formula, functional, energy above the binaries [meV per atom]
AlGaIn2Sb4 at −0.7% strain, PBEsol, 12.2